First-principles data

Crystal, Symmetry, Method, Formation energy [eV/atom]
ScCu2, I4/mmm, PBE, -0.3
cubic Ag3Au, Fm-3m, PBE, 0.0